Relaxed structures from a DFT study of SiC (P63mc); wurtzite structure, in tension along [2-1-10]

They can include metastable forms, forms that only their symmetry keeps from distorting, and reference structures, such as a clean host or a free molecule. Many lattices were held, and may come from another functional.

The crystal (SiC), relaxed in r2SCAN with its tensile strain held at 22.5% and its other strains free:
{"group": "Cmc2_1", "cell": {"a": 3.766, "b": 5.076, "c": 4.967}, "sites": [["C", "4a", 0, 0.314, 0.3779], ["Si", "4a", 0, 0.3361, 0.9991]]}

The crystal (SiC), relaxed in r2SCAN with its tensile strain held at 25% and its other strains free:
{"group": "Cmc2_1", "cell": {"a": 3.843, "b": 5.04, "c": 4.956}, "sites": [["C", "4a", 0, 0.312, 0.1221], ["Si", "4a", 0, 0.3361, 0.5009]]}

The crystal (SiC), relaxed in r2SCAN with its tensile strain held at 30% and its other strains free:
{"group": "Cmc2_1", "cell": {"a": 3.997, "b": 4.95, "c": 4.928}, "sites": [["C", "4a", 0, 0.1925, 0.6221], ["Si", "4a", 0, 0.1646, 0.0009]]}

The crystal (SiC), relaxed in r2SCAN with its tensile strain held at 32.5% and its other strains free:
{"group": "Cmc2_1", "cell": {"a": 4.073, "b": 4.893, "c": 4.911}, "sites": [["C", "4a", 0, 0.1948, 0.622], ["Si", "4a", 0, 0.166, 0.001]]}

The crystal (SiC), relaxed in r2SCAN with its tensile strain held at 35% and its other strains free:
{"group": "Cmc2_1", "cell": {"a": 4.15, "b": 4.828, "c": 4.896}, "sites": [["C", "4a", 0, 0.3019, 0.3783], ["Si", "4a", 0, 0.3329, 0.9987]]}

The crystal (SiC), relaxed in r2SCAN with its tensile strain held at 27.5% and its other strains free:
{"group": "Cmc2_1", "cell": {"a": 3.92, "b": 4.998, "c": 4.943}, "sites": [["C", "4a", 0, 0.3099, 0.3778], ["Si", "4a", 0, 0.3359, 0.9992]]}

The crystal (SiC), relaxed in PBEsol with its tensile strain held at 22.5% and its other strains free:
{"group": "Cmc2_1", "cell": {"a": 3.77, "b": 5.019, "c": 4.93}, "sites": [["C", "4a", 0, 0.1907, 0.6203], ["Si", "4a", 0, 0.1665, 0.0027]]}

The crystal (SiC), relaxed in PBEsol with its tensile strain held at 25% and its other strains free:
{"group": "Cmc2_1", "cell": {"a": 3.847, "b": 4.962, "c": 4.907}, "sites": [["C", "4a", 0, 0.1941, 0.8802], ["Si", "4a", 0, 0.1673, 0.4968]]}

The crystal (SiC), relaxed in PBEsol with its tensile strain held at 30% and its other strains free:
{"group": "Cmc2_1", "cell": {"a": 4.001, "b": 4.817, "c": 4.852}, "sites": [["C", "4a", 0, 0.2013, 0.8814], ["Si", "4a", 0, 0.1711, 0.4956]]}

The crystal (SiC), relaxed in PBEsol with its tensile strain held at 27.5% and its other strains free:
{"group": "Cmc2_1", "cell": {"a": 3.924, "b": 4.893, "c": 4.879}, "sites": [["C", "4a", 0, 0.1977, 0.6192], ["Si", "4a", 0, 0.169, 0.0038]]}

The crystal (SiC), relaxed in RPBE with its tensile strain held at 22.5% and its other strains free:
{"group": "Cmc2_1", "cell": {"a": 3.804, "b": 5.124, "c": 5.009}, "sites": [["C", "4a", 0, 0.1865, 0.6217], ["Si", "4a", 0, 0.1641, 0.0013]]}

The crystal (SiC), relaxed in RPBE with its tensile strain held at 25% and its other strains free:
{"group": "Cmc2_1", "cell": {"a": 3.882, "b": 5.083, "c": 4.995}, "sites": [["C", "4a", 0, 0.1886, 0.6217], ["Si", "4a", 0, 0.1644, 0.0013]]}

The crystal (SiC), relaxed in RPBE with its tensile strain held at 30% and its other strains free:
{"group": "Cmc2_1", "cell": {"a": 4.037, "b": 4.983, "c": 4.96}, "sites": [["C", "4a", 0, 0.1929, 0.6214], ["Si", "4a", 0, 0.1663, 0.0016]]}

The crystal (SiC), relaxed in RPBE with its tensile strain held at 32.5% and its other strains free:
{"group": "Cmc2_1", "cell": {"a": 4.115, "b": 4.922, "c": 4.943}, "sites": [["C", "4a", 0, 0.196, 0.6211], ["Si", "4a", 0, 0.1673, 0.0019]]}

The crystal (SiC), relaxed in RPBE with its tensile strain held at 35% and its other strains free:
{"group": "Cmc2_1", "cell": {"a": 4.192, "b": 4.846, "c": 4.92}, "sites": [["C", "4a", 0, 0.1994, 0.6208], ["Si", "4a", 0, 0.1694, 0.0022]]}

The crystal (SiC), relaxed in RPBE with its tensile strain held at 27.5% and its other strains free:
{"group": "Cmc2_1", "cell": {"a": 3.959, "b": 5.037, "c": 4.98}, "sites": [["C", "4a", 0, 0.1905, 0.6216], ["Si", "4a", 0, 0.1652, 0.0014]]}
